{"compound": "sodium at the coincidence-lattice interface of copper (111) with the nitrogen-terminated (111) face of TiN", "system": "most stable solute position, Γ = 1/0.66 atoms/nm², 4:3 interface supercell, twisted by 30°, TiN lattice strained -2.4% and -2.4%", "method": "r²SCAN", "remark": "an idealized interface, with no sites tried inside the TiN; the two sides sheared, so it depends on the coverage", "shortest Na-N distance from the solute [Å]": 2.22, "shortest Na-Cu distance from the solute [Å]": 2.51, "shortest Na-Ti distance from the solute [Å]": 2.93, "Bader charge of the Na solute [e]": 0.78, "Voronoi volume of the Na solute [Å³]": 11.7}